## loss of one H atom from adsorbed CCH<sub>2</sub>OH to the Ru(0001) surface, leaving CCHOH* and H*
optB88-vdW//rev-vdW-DF2 results
remark: the same calculation in rev-vdW-DF2 missed its lab check
activation energy from the adsorbed reactant: 0.21 eV